First-principles data

β-ZrF4(100) bearing one additional ZrF4 unit, added Zr atom (originally bonded to 6 F) carrying 2 PMe3, lateral cell area of 1.54 nm² by r²SCAN+rVV10 (remark: a state may be metastable) -> QTAIM charge of the Zr atom 2.67 e, combined Bader charge of the ligands 0.46 e, outward relaxation of the Zr atom 0.42 Å, shortest Zr-surface bond distance, d_min 2.08 Å, number of surface atoms still bonded to the Zr atom 3
fluorinated m-ZrO2(-111), F areal density 18.0 × 10¹⁴ cm⁻², top Zr atom (originally bonded to already come out onto the surface, 6.4 Å from its site, and has 6 F) carrying 4 CH3 (the surface has 4 F fewer), for a reconstructed variant of the surface, lateral cell area 1.33 nm² by r²SCAN+rVV10 (remark: the surface has many rebuilt forms, and lower ones may exist; the surface is metastable, as it has a lower form) -> QTAIM charge of the Zr atom 2.33 e, combined Bader charge of the ligands -1.99 e, outward relaxation of the Zr atom -0.14 Å, shortest Zr-surface bond distance, d_min 2.25 Å, number of surface atoms still bonded to the Zr atom 2
β-ZrF4 (-111) surface, top Zr atom (originally bonded to 6 F) carrying 4 acac (the surface has 4 F fewer), lateral cell area of 1.80 nm² by r²SCAN+rVV10 (remark: a state may be metastable) -> QTAIM charge of the Zr atom 2.80 e, combined Bader charge of the ligands -2.39 e, outward relaxation of the Zr atom 1.64 Å, shortest Zr-surface bond distance, d_min 2.17 Å, number of surface atoms still bonded to the Zr atom 2